At the r²SCAN+rVV10 with HSE06 band edges level, Fd-3m YNi2(111) on P-3m1 La2O3(0001) (remark: this method failed a lab check: a barrier's change between two metals on one substrate) shows an electron barrier height of 1.28 eV and a hole barrier height of 3.99 eV.
According to r²SCAN+rVV10, an orthorhombic NdScO$_3$(101)/orthorhombic CsPbBr$_3$(010) stack has an ideal work of separation of 1.12 J/m^2, a shortest interatomic distance across the interface of 2.17 angstrom and an interfacial dipole of -2.03 eV.